Computed values

PBEsol ΔSCF on HSE06 geometries run on HfO2 on InGaZn4O7 (both amorphous), Zn atom (bonded to 4 O at 1.95 to 2.06 Å; 2.6 Å from the defect's centre; 1.8 Å into the amorphous InGaZn4O7 from the interface) at an O vacancy (charge +2; 0.6 Å into the amorphous InGaZn4O7 from the interface) in a stack (remark: atoms' shifts narrowly missed their lab check; one small model of the interface; includes a wider rearrangement of the stack) finished: ΔEB(Zn 2p) referenced to the average line position inside the a-InGaZn4O7 layer without the defect = -0.10 eV, initial-state contribution to the Zn 2p core-level shift relative to the mean line position inside defect-free amorphous InGaZn4O7 = -0.04 eV, screening contribution to the Zn 2p binding-energy shift with respect to the average inside the a-InGaZn4O7 without the defect = -0.06 eV
HSE06 ΔSCF run on Al2O3 on InGaZnO4 (both amorphous), O atom (bonded to 2 Ga at 1.83 to 2.12 Å and 2 Zn at 2.00 to 2.03 Å; 1.8 Å from the defect's centre; 3.8 Å into the amorphous InGaZnO4 from the interface) at an O vacancy (charge +2; 3.9 Å into the amorphous InGaZnO4 from the interface) in a stack (remark: atoms' shifts narrowly missed their lab check; one small model of the interface; includes a wider rearrangement of the stack; an unsure alignment) finished: defect-induced shift in the O 1s binding energy of the same atom = 0.36 eV
RPBE//r2SCAN+rVV10 run on (2×2) reconstruction of clean InP(111)A, reaction CBr4(g) → CBr3* + Br* (dissociative adsorption; CBr3 goes to the P atom and Br to the In atom) at two bonded surface atoms (bare In and bare P), 1.80 nm² slab cell (remark: r2SCAN+rVV10 missed its lab check on barriers; a spin crossing wasn't calculated) finished: Ea,fwd, largest local-minimum-to-saddle rise = 0.28 eV, ETS relative to separated reactants = 0.51 eV, E_rev‡, largest minimum-to-saddle rise = 0.57 eV, overall reaction barrier, maximum energy rise from any state to a subsequent state = 0.51 eV
r2SCAN+rVV10//rev-vdW-DF2 run on Ru(CO)2 adsorbed on Al/Ru-terminated RuAl(110) (remark: the same calculation in rev-vdW-DF2 missed its lab check; the slab's lower magnetic state isn't used) finished: formation energy relative to Ru(s), CH4(g), H2O(g) and H2(g) = 2.82 eV
HSE06-D3(BJ)//r2SCAN+rVV10 run on low-cristobalite SiO2(101) with 4.9 single silanol groups per square nanometre, reaction O-La(C5H5)2* + O3 → O-La(C5H5)(C5H5O3)* (oxidant's insertion; following O-H* + LaCp3 → O-La(C5H5)2* + CpH; the grafted La is bonded to two O and two OH of the surface), 1.63 nm² slab cell (remark: not checked against measurements; its electronic state is in doubt) finished: ΔE_ads before reaction (negative if bound) = -0.06 eV
DFT (PBEsol) run on Sb cluster of 6 atoms on the hydroxylated α-Al2O3(0001) surface, with 15.3 bridging OH per nm², unreacted with the surface (remark: the same calculation in r2SCAN+rVV10 missed its lab check; the flat form isn't level) finished: energy of the non-flat (heaped or upright) geometry referenced to the flat-lying geometry = -1.73 eV
HSE06 ΔSCF on r2SCAN+rVV10 geometries run on HfO2(-111) (monoclinic, fluorinated, F coverage 18.3 nm⁻²), surface F atom (bonded to Hf, and to Al of the adsorbate; 0.1 Å above the adsorbate-free surface's top heavy atom) beside intact adsorbed AlMe3, θ = 0.76 nm⁻² (remark: its lab check passed, but had no case like this; the surface is metastable, as it has a lower form; partly dissociated, with a bond stretched by over 18%; at best metastable, as a reacted form is lower; a bond of the surface opens) finished: BE(F 1s) relative to E_vac of the surface prior to adsorption (single-line experimental calibration) = 693.10 eV
RPBE run on Si diffusion along the Σ17 (530)[001] symmetric tilt grain boundary in bcc Mo (remark: the same calculation in r2SCAN missed its lab check) finished: activation energy for diffusion along [001] (including any defect formation energy) = 1.82 eV, activation energy for diffusion along [3-50] (including any defect formation energy) = 2.43 eV, change in diffusion activation energy from bulk to boundary (direction of lowest activation energy) = -1.97 eV, Qgb,min − Q_bulk + E_seg = -2.54 eV
harmonic transition-state theory on r2SCAN+rVV10//rev-vdW-DF2 run on reaction TiBr4* → TiBr3* + Br* on Al-terminated γ-TiAl(110) precovered with 3.7 CH3CH(CH2)CH3 per nm², simulation cell of 1.37 nm² in the surface plane (remark: the same calculation in rev-vdW-DF2 missed its lab check on clean surfaces' barriers; the surface itself rearranges; the energy of spin polarization is rev-vdW-DF2's; the program warned about an electronic state; an adsorbed state may be short-lived; the layer rearranges into a higher form than its reference, and a lower one may exist; may include a further rebuilding of the surface; getting through the layer probably has a higher barrier; no saddle, as the path falls straight to the products; the slab's lower magnetic state isn't used; may be too fast, as any rise to the separated fragments isn't counted) finished: log10(k1/s⁻¹), forward step, T = 200 °C = 11.3, log10(k1/s⁻¹), forward step, T = 300 °C = 11.3, log10(k1/s⁻¹), forward step, T = 400 °C = 11.3
PBEsol on HSE06 geometries run on tetragonal ZrSiO4 (zirconium silicate) (space group I4_1/amd), lanthanum–yttrium complex (La_Zr–Y_Zr), charge 0, spin 1, about C1 symmetry, nucleus: Y with 8 O at 2.20 to 2.62 Å, part of the defect, 6.04 Å from the atom with the most spin (remark: the defect's images may have set the spin's place) finished: spin density integrated over the atom's Voronoi cell = 0.000 electrons
r2SCAN with HSE06 band edges run on cubic ordered Mg0.125Zn0.875Se (space group F-43m), gold incorporated on the zinc sublattice, ordered-alloy cell, site 4b, Se coordination number 4, mean interatomic distance to these Se atoms 2.47 Å (remark: a further charge may be stable; this method missed its lab check) finished: highest stable charge state = 0.00 e, lowest charge state that is stable = -1 e
rev-vdW-DF2 run on reaction Hf(CpH)(NH2)Cl* → Hf(CpH)Cl* + NH2* on Hf/N-terminated HfN(100) (remark: this method puts whole depositions too far uphill) finished: ΔrE for separately adsorbed species = 0.89 eV
a mean-field microkinetic model on optB88-vdW//rev-vdW-DF2 (worse than guessing on published processes) run on Rh(hfac)(CO)2/H2 thermal ALD process for Rh on Rh(100), doses: 10 Pa for 2 s then 100 Pa for 10 s, with 5 s purges, hfac: hexafluoroacetylacetonate (remark: this model missed its lab check; the model has no sink for the precursor's carbon, so any that stays limits growth; self-limited growth, with solid C favoured) finished: net Rh deposition per ALD cycle at 200 °C = 1.0 atoms/nm², net Rh deposition per ALD cycle at 300 °C = 1.3 atoms/nm², net Rh deposition per ALD cycle at 400 °C = 0.76 atoms/nm²
rev-vdW-DF2 on r2SCAN+rVV10 geometries run on Hf2Si2O5N2 in non-crystalline form, reaction Hf-O + H2 → Hf-H + H-O of one molecule with one Hf-O bond, at one 2.17 Å bond taken as typical, where the attacked hafnium bonds to 6 O and 1 N and the departing oxygen to 1 Si and 2 Hf, making angles of 98° and 121° with the bond (remark: barely checked against measurements; a learned potential made the glass; other bonds change too; probably about 0.2 eV too low, to judge by coupled cluster on molecules; the search is unsure in glasses with a metal; includes the molecule's move from another atom, where it may react more easily; the attacked bond doesn't fully break) finished: energy barrier relative to the most stable pre-reaction complex at the bond = 1.62 eV
r2SCAN+rVV10//rev-vdW-DF2 run on AlHI(ads) → AlH(ads) + I(ads) on Al-terminated NiAl(100) (remark: the same calculation in rev-vdW-DF2 missed its lab check) finished: reaction barrier measured from the adsorbed reactant = 0.20 eV
hybrid DFT (HSE06) run on cubic gallium arsenide, silicon–zinc complex (Si_As–Zn_Ga), charge -1, spin 1/2, about C3v symmetry, nucleus: As with 4 Ga at 2.45 to 2.46 Å, 8.05 Å from the atom with the most spin, mean of 3 alike finished: quadrupole coupling constant e²qQ/h of ⁷⁵As = -3.05 MHz, asymmetry parameter η = 0.25, spin density integrated over the atom's Voronoi cell = 0.012 electrons, net p-electron spin within the atom's projector augmented-wave sphere = 0.007 electrons
RPBE on r2SCAN geometries run on V substituting for Mo in amorphous MoN, arithmetic mean over sites (remark: not checked against measurements; a learned potential made the glass) finished: substitution energy relative to bulk V and bulk Mo = -1.10 eV
RPBE//rev-vdW-DF2 run on dissociation of adsorbed Si2Cl6 into SiCl2SiCl3* and Cl* on Si-terminated TaSi2(10-12) bearing 2.6 N(CH3)2 per nm², simulation cell of 1.53 nm² in the surface plane finished: energy of the activated complex relative to the reactant in the gas phase = 1.66 eV, TS energy shift, covered minus clean surface, gas-referenced = 0.51 eV
r2SCAN molecular dynamics run on AlF3 (aluminum fluoride), lattice Al atom given an initial recoil energy, α-AlF3 structure, struck atom bonded to 6 F, 176-atom cell, T = 0 K, recoil along [1 -0.81 -0.19 0.09] (four-index hexagonal axes), 38° off the nearest bond vector, passing 1.0 Å from the F atom 3.4 Å ahead, one 42.8 eV recoil run finished: recoil atom kinetic energy after 3.22 fs = 38.39 eV, recoil atom kinetic energy after 5.18 fs = 31.76 eV, recoil atom kinetic energy after 7.28 fs = 26.36 eV, recoil atom kinetic energy after 11.25 fs = 22.80 eV, recoil atom kinetic energy after 16.51 fs = 17.29 eV, recoil atom kinetic energy after 23.74 fs = 10.77 eV
DFT (PBEsol) run on perovskite BaTiO3:Sr,Hf (4 Sr_Ba + 4 Hf_Ti per 8 f.u.), P1, one SQS, σij = 0, pseudocubic frame with a ≤ b ≤ c (remark: not checked against measurements; includes local shifts around the defects) finished: mean polar off-centring of titanium along the a axis = 0.060 Å, average polar displacement of Ti along b = 0.053 Å, mean Ti polar displacement ⟨uc⟩ = 0.062 Å
DFT (r2SCAN) run on amorphous 1:1:2 indium-gallium-zinc oxide, O atom (bonded to 2 In and 1 Zn; 3.36 Å from the defect) at an O vacancy holding one H (charge -1; as H on metal; the missing O was bonded to 2 In and 2 Zn; nearest metals Zn at 1.9 Å, In at 2.1 Å, Zn at 2.7 Å, In at 3.0 Å and Ga at 3.2 Å) (remark: such values missed their lab check; a learned potential made the glass; metals trap two of the electrons, and in HSE06 such forms are almost never as stable as charge +1) finished: C_Q (e²qQ/h) of ¹⁷O = 4.41 MHz, electric field gradient asymmetry parameter = 0.20
HSE06 on r2SCAN geometries run on amorphous 1:2:1 indium-gallium-zinc oxide, O atom (bonded to 2 Ga and 1 Zn; 2.98 Å from the defect) at an O vacancy (charge 0; the missing O was bonded to 2 In and 1 Ga; nearest metals Zn at 1.5 Å, Ga at 1.8 Å, In at 2.2 Å, In at 2.4 Å and In at 3.7 Å) (remark: such values missed their lab check; a learned potential made the glass) finished: C_Q (e²qQ/h) of ¹⁷O = -5.38 MHz
rev-vdW-DF2//r2SCAN+rVV10 run on clean wurtzite ZnO(10-10) surface, reaction InMe3 → InMe2* + Me* (dissociative adsorption), 1.34 nm² slab cell (remark: r2SCAN+rVV10 missed its lab check on barriers; a lower path may exist) finished: activation energy from the adsorbed state = 0.65 eV, ETS relative to separated reactants = -0.99 eV, reverse activation energy = 0.74 eV
r2SCAN+rVV10 run on shorted capacitor of tetragonal (P42/nmc) HfO2 (100) between RuAl(110) electrodes, 8 cation planes thick, clamped to the polar phase's lattice, pseudocubic indices, fourfold axis in the plane along the polar phase's long axis, CsCl-type RuAl strained to fit the film, abrupt single-domain model, at the wider of its two interfaces (remark: not checked against measurements; the film's middle turned polar; the film reconstructed here) finished: interfacial Hf–Ru contact density (Hf in the film, Ru in the electrode) = 11.5 per nm², d_min(Hf_film–Ru_electrode) = 2.66 Å, mean separation of film Hf and electrode Ru atoms in contact across the interface = 2.99 Å, interfacial Hf–Al contact density (Hf in the film, Al in the electrode) = 12.7 per nm², d_min(Hf_film–Al_electrode) = 3.01 Å, mean separation of film Hf and electrode Al atoms in contact across the interface = 3.17 Å
one-shot HSE06 on r2SCAN+rVV10 orbitals and geometries run on free-standing (001) slab of antipolar orthorhombic (Pbca) HfO2 with 6 cation layers, hkl with respect to a = 10.0 Å, b = 5.2 Å, c = 5.0 Å, bare surfaces, 1 Si on Hf sites per 52 Å² supercell, dopants in the first cation layer (remark: not checked against measurements; the k-mesh can miss a band edge) finished: vacuum level on the side nearer the dopants minus the valence band edge energy = 6.50 eV, ionization potential on the side away from the dopants = 7.84 eV, χ (dopant-side surface) = 1.48 eV, E_vac − E_CBM at the far surface = 2.82 eV, calculated energy band gap (counting any surface states) = 5.02 eV
PBE0-D3(BJ)/SMD//B3LYP-D4 with no outer waters and a literature proton hydration energy run on acid dissociation [Sr(NO3)(H2O)8]⁺(aq) ⇌ [Sr(NO3)(OH)(H2O)6](aq) + H2O + H⁺(aq), ligand, in any protonation state: nitrate (remark: the same calculation in ωB97M-V/SMD missed its lab check; the method's mean absolute error on like measurements is 4.1 log units) finished: negative base-10 logarithm of the acid dissociation constant at 25 °C = 18.0
PBE0-D3(BJ)//ωB97X-D3(BJ) run on homogeneous gas reaction TaCl5 + GeH3 → TaCl4 + GeH3Cl (abstraction route) (remark: the same calculation in ωB97M-V missed its lab check on transition metals' reaction enthalpies; strong spin-orbit coupling is left out) finished: enthalpy change of the reaction at 298 K = -54.5 kJ/mol
DD-PBE0 on HSE06 geometries run on hexagonal lanthanum oxide (space group P-3m1), manganese incorporated on the lanthanum sublattice, 0 charge state, S = 2, near-C1 symmetry finished: integrated spin density summed over all La sites = 0.02 electrons, integrated spin density summed over all Mn sites = 3.81 electrons, integrated spin density summed over all O sites = 0.17 electrons
transition-state theory on RPBE with r2SCAN+rVV10's prefactor run on single In atom adsorbed on Ir(100) (remark: the same calculation in r2SCAN+rVV10 missed its lab check on barriers) finished: adatom hop rate per path along the easy diffusion direction at 25 °C = 860000 s⁻¹, adatom hop rate per path along the easy diffusion direction at 100 °C = 1.9e+07 s⁻¹, adatom hop rate per path along the easy diffusion direction at 250 °C = 6.3e+08 s⁻¹, adatom hop rate per path along the easy diffusion direction at 400 °C = 4.4e+09 s⁻¹
PBEsol on HSE06 geometries run on ordered Hf0.5Zr0.5O2 (space group Pc), silicon–hydrogen complex (Si_Hf–H_i), polar orthorhombic, layer-by-layer Hf/Zr ordering on (001), defect charge 0, total spin 1/2, defect point group ≈ C1 (remark: this charge is never the stable one) finished: integrated spin density summed over all H sites = 0.21 electrons, integrated spin density summed over all Hf sites = 0.01 electrons, integrated spin density summed over all O sites = 0.37 electrons, integrated spin density summed over all Si sites = 0.36 electrons, integrated spin density summed over all Zr sites = 0.04 electrons
DFT (r2SCAN) run on O vacancy near where SiO2 meets the (11-20) face of 4H-SiC, 5.0 Å into the amorphous SiO2 from interface 1, total charge 0, reaction: Si-Si + H2 → Si-H + H-Si (remark: one path at one site in one model; not checked against measurements) finished: Ea (forward) = 1.89 eV, reverse activation energy = 2.98 eV, energy difference between final and initial states, E_f − Ei = -1.09 eV
DD-r2SCAN run on 4H-silicon carbide, silicon–vacancy complex (Si_C–V_C), ground-state structure at each charge state q (remark: its two charges lie on unlike sites or axes; not checked against measurements) finished: E(+/0) - E_VBM = 1.57 eV, pressure coefficient of ε(+1/0) − EV = -3 meV/GPa, d[EC − ε(+1/0)]/dP = 6 meV/GPa